| Formula | Space group | Functional | G_VRH [GPa] | Young's modulus (Voigt–Reuss–Hill average) [GPa] |
|---|---|---|---|---|
| Sn2VMoS8 | C2/m, #12 | MACE-MPA-0 (machine-learned potential) | 22.45 | 56.04 |